NH2/NH-terminated β-Si3N4(0001) (6.0 and 6.0 nm⁻², respectively), reaction N-H* + AlH3(NMe3) → N-AlH2(NMe3)* + H2 (first ligand exchange), simulation cell of area 1.50 nm² by r2SCAN+rVV10 → product bond length r(Al–N) for the newly formed bond 1.81 angstrom